Simulation summary

Task: estimate the r²SCAN+rVV10 result for Ti diffusion along the coincidence interface of Cu(111) with two sheets of graphene (12:13 interface supercell, layers twisted by 16.1°, graphene lattice strained -1.5% and -1.5%) (remark: the same calculation in r2SCAN missed its lab check; an idealized interface).
Answer: energy of the substitutional Ti above the most stable state of Ti there 0.00 eV, energy of the pair of substitutional Ti and a vacancy on Cu sites above the most stable state of Ti there 0.98 eV and energy of the Ti interstitial or interstitialcy above the most stable state of Ti there 0.81 eV